DFT results

- MgPdSn [F-43m], (110) surface: DFT (r2SCAN) surface energy per unit area 0.98 J/m^2
- Ba8Bi3AsSe2 [#11]: DFT (r2SCAN) calculated band gap 0.71 eV